{"compound": "Si–Si bond scission by HF₂⁻ in water for the silicon model cluster Si(OH)₃–SiH₃", "system": "microsolvated by 2 extra waters, 1 mol/L etchant, associative route", "method": "ωB97M-V/C-PCM//B3LYP-D4", "remark": "this method missed its lab check", "relative Gibbs energy of the pre-reactive complex (25 °C, separated reactants as zero) [kJ/mol]": 3.1, "G(TS1) − G(separated reactants) for Si–F formation at 25 °C [kJ/mol]": 43.8, "free energy of the adduct intermediate relative to the isolated reactants at 25 °C [kJ/mol]": 21.3, "Gibbs free energy of TS2 (Si–Si cleavage and H transfer) relative to the separated reactants at 25 °C [kJ/mol]": 42.5, "product-complex free energy at 25 °C, referenced to the free reactants [kJ/mol]": -116.1}
{"compound": "Si_Ni at the Σ3 (112)[11̄0] STGB in CsCl-type NiAl", "system": "substitutional at the most compressed Ni site, one solute per 0.80 nm²", "method": "DFT (r2SCAN)", "remark": "not checked against measurements", "bulk-to-segregation-site energy difference for the solute, substitutional in bulk NiAl as reference (negative = exothermic segregation) [eV]": 0.13}
{"compound": "HfZrO4", "space_group": "Cmmm", "system": "Ga on Zr's site", "method": "r2SCAN with HSE06 band edges", "remark": "a further charge may be stable; this method missed its lab check", "highest stable charge q [e]": 2, "lower end of the stable charge-state range [e]": -1}
{"compound": "the reaction H2O* + I* → HI* + OH* on Al-terminated θ-CuAl2(001)", "method": "rev-vdW-DF2", "remark": "this method missed its lab check", "transition-state energy relative to the separately adsorbed reactants [eV]": 0.71}
{"compound": "extra Mo atom in organosilicate glass (SiCOH) with CH₂ as a quarter of its bridges", "system": "net charge +1, Fermi energy at midgap, cell average over ground-state sites", "method": "DFT (r2SCAN)", "remark": "not checked against measurements; the glass is a bond-switching model", "dissolution energy relative to bulk Mo [eV]": 4.65, "solution energy with a gas-phase Mo atom as reference [eV]": -0.96}
{"compound": "free pair of neutral copper and barium atoms", "system": "state: lowest found, ratio: interaction energy / unscreened nuclear repulsion energy", "method": "scalar-relativistic r2SCAN", "remark": "not checked against measurements", "screening function at r = 0.7 Å": 0.0221, "screening function at r = 0.8 Å": 0.0150, "screening function at r = 0.9 Å": 0.0101, "screening function at r = 1 Å": 0.00678, "screening function at r = 1.1 Å": 0.00464, "screening function at r = 1.2 Å": 0.00322}
{"compound": "polar orthorhombic (Pca21) ZrO2 with La on 12.5% of the cation sites and F on 6.25% of the anion sites", "system": "stress-free, one quasi-random Zr28La4O60F4 cell, single domain, axis 1 the long one and 3 along the polarization as counted from fluorite", "method": "DFT (LDA)", "remark": "not checked against measurements", "stress-form piezoelectric constant (e33) [C m⁻²]": -1.43, "stress-form piezoelectric constant (e31) [C m⁻²]": -1.01, "stress-form piezoelectric constant (e32) [C m⁻²]": -1.23, "stress-form piezoelectric constant (e15) [C m⁻²]": -0.08, "stress-form piezoelectric constant (e24) [C m⁻²]": 0.66}
{"compound": "Cu", "space_group": "No. 225", "system": "under uniaxial strain perpendicular to (110), in-plane lattice parameters fixed", "method": "DFT (r2SCAN)", "remark": "past the first instability in r2SCAN", "volume change at 15% tensile strain [%]": 15.0, "volume change at 18% tensile strain [%]": 18.0, "volume change at 21% tensile strain [%]": 21.0, "volume change at 24% tensile strain [%]": 24.0, "volume change at 27% tensile strain [%]": 27.0, "volume change at 30% tensile strain [%]": 30.0}
{"compound": "gaseous Ir(CO)3(NO)", "system": "name: tricarbonyl(nitrosyl)iridium", "method": "B2GP-PLYP-D3(BJ)//ωB97X-D3(BJ)", "remark": "not checked against measurements; spin-contaminated", "adiabatic electron affinity [eV]": 0.92, "VDE (anion) [eV]": 2.48}
{"compound": "Ru", "space_group": "Fm-3m", "system": "Sc on Ru's site at the intrinsic stacking fault on (111), relative to its site in the bulk", "method": "RPBE on rescaled r2SCAN geometries (VASP)", "remark": "not checked against measurements", "segregation energy in a hexagonally stacked layer 1.1 Å from the fault centre [eV]": 0.435, "segregation energy in a cubic-stacked layer 3.2 Å from the fault centre [eV]": 0.070, "segregation energy in a cubic-stacked layer 5.4 Å from the fault centre [eV]": -0.104}
{"compound": "gas-phase silylation Ru(EtCp)2 + SiH4 → Ru(EtCp)(SiH3) + EtCpH", "system": "EtCpH: 1-ethylcyclopentadiene", "method": "r2SCAN-D4//ωB97X-D3(BJ)", "remark": "not checked against measurements", "enthalpy change from reactants to products at 298 K [kJ/mol]": 284.7}
{"compound": "Ru(EtCp)2 adsorbed on hydroxylated monoclinic HfO2(-111), with 2.3 terminal OH and 2.3 bridging OH per nm²", "system": "coverage 0.76 per nm², intact", "method": "rev-vdW-DF2//r2SCAN+rVV10", "remark": "not checked against measurements", "adsorption energy (negative if bound) [eV]": -0.87}
{"compound": "gas-phase dissociation Ta(NtBu)Br2⁺ → TaBr2 + NtBu⁺ (rearranged)", "method": "ωB97M-V//ωB97X-D3(BJ)", "remark": "not checked against measurements; a ground state's spin is unsure", "0 K dissociation energy [eV]": 4.54}
{"compound": "the gas-phase dissociative electron attachment e⁻ + GaEt2Cl → GaEtCl⁻ + C2H5", "method": "B2GP-PLYP-D3(BJ)//ωB97X-D3(BJ)", "remark": "not checked against measurements", "thermochemical threshold E_th(0 K) [eV]": 1.10}
{"compound": "Hf₀.₅Zr₀.₅O₂ in the tetragonal P42/nmc structure with Ca replacing 6.25% of the cations, charge-balanced by vacancies on 3.12% of the O sites", "system": "ε_xx = ε_yy = -2% referred to the polar phase's (111) plane, this phase's own lowest-energy orientation, one SQS realization, Hf₁₅Zr₁₅Ca₂O₆₂", "method": "r2SCAN+rVV10", "remark": "not checked against measurements; the tetragonal cell is distorted, and is tetragonal only on average", "shortest cell edge in the pseudocubic setting [Å]": 5.082, "middle pseudocubic lattice parameter [Å]": 5.108, "longest cell edge in the pseudocubic setting [Å]": 5.133}
{"compound": "rutile polymorph of TiO₂", "system": "(100) film clamped to the lattice of RuO2, space group Pnn2, the ideal rutile cell's axes", "method": "PBEsol on r2SCAN+rVV10 geometries", "remark": "this method missed its lab check", "ε_∞,aa": 7.57, "optical dielectric constant along the b axis": 7.38, "optical permittivity ε_∞ along c": 7.87}